When a bilayer of GaSe-type In2SSe (Se-In-In-S from the bottom) on GaSe-type In2SSe (S-In-In-Se from the bottom) in AbbA CbbC stacking (sites lettered from the bottom, anions in capitals) is calculated with optB86b-vdW (remark: not checked against measurements), the rigid-layer shear mode frequency is 13.9 1/cm and the out-of-plane rigid-layer mode frequency is 23.6 1/cm. We ran rev-vdW-DF2 on parallel AbC BcA-stacked bilayer ZnI2 (CdI2-type) (sites lettered from the bottom, anions in capitals) (remark: not checked against measurements) and found that its rigid-layer shear mode frequency is 11.5 1/cm and its out-of-plane rigid-layer mode frequency is 23.9 1/cm.